Formula; Symmetry; Case; Method; Calculated energy band gap [eV]
Ni2 Sb1 W1; Fm-3m; -; DFT (PBE); 0.0
As1 Au1 Ca2; Fm-3m; -; DFT (PBEsol); 0.2
BaSrHf2O6; Fm-3m; +3% biaxial strain in the (001) plane, other dimensions held; HSE06@PBE; 5.2
Al2 La1 O6 Y1; R32; (0001)-plane biaxial strain: -0.5%; HSE06@PBE; 6.6